When monoclinic NaAuSe2(0 1 0) (P21/c) (12.5 Å thin film) is calculated with vdW-DF-cx, the electron affinity is 4.70 eV.
We ran DFT (LDA) on an Ir atom occupying an In lattice site (Ir_In) in D022 Pd3In (site fraction 1/8) (remark: doubtful: it includes the strain energy of another functional's geometry) and found that its substitutional energy is 2.71 eV.
We ran MACE-MPA-0 (machine-learned potential) on tetragonal LaCoGe3(1 0 0) (I4mm) (4.3 Å thin film) and found that its surface energy per unit area is 0.96 J m⁻².
When Nb substituting for Ti in TiSi (Cmmm) (1 in 16) is calculated with SevenNet-l3i5 (machine-learned potential), the substitutional energy is 0.55 eV.
We ran PET-OMat-S (machine-learned potential) on cubic KNa2P(1 1 0) (Fm-3m) (10.1 Å thin film) and found that its surface energy per unit area is 0.24 J m⁻².
We ran v2-sregTM on cubic MgSc2Ir(1 1 0) (Fm-3m) (4.7 Å thin film) and found that its density of states N(E) averaged over approximately EF ± 0.2 eV is 1.385 states/eV per atom.
We ran PET-MAD-S 1.6 (machine-learned potential) on a neutral Mg interstitial (Mg_i) in tetragonal Mg3Zr (P4/mmm) (Zr-rich limit, 32-atom supercell) and found that its defect formation enthalpy ΔHf is 2.43 eV.
We ran DFT-r2SCAN on a B atom occupying a Be lattice site (B_Be) in tetragonal BeCN2 (I-42d) (site fraction 1/12) and found that its substitutional energy is 4.00 eV.
We ran r2SCAN+D3(BJ) on an atomically thin sheet of monoclinic ordered MoSe1.5Te0.5 (P2/m) (1 monolayer) and found that its E_f is -0.54 eV per atom.
When the neutral Mo vacancy (V_Mo) in trigonal HfMoAs (P31m) (27-atom supercell, referenced to the pure elements) is calculated with DFT-PBEsol, the defect formation enthalpy ΔHf is 1.09 eV.
When tetragonal Mg3PtAu2 (P4/mmm) is calculated with r2SCAN+SOC (remark: doubtful: it includes the strain energy of another functional's geometry), the E_f is -0.69 eV per atom.
When the neutral In vacancy (V_In) (site 1 of 3) in triclinic ordered In0.75Al0.25As0.5Sb0.5 (P1) (32 atoms/cell) is calculated with mBEEF (remark: doubtful), the total spin moment ms of the cell is 0.486 μ_B and the maximum local spin moment is 0.076 μ_B.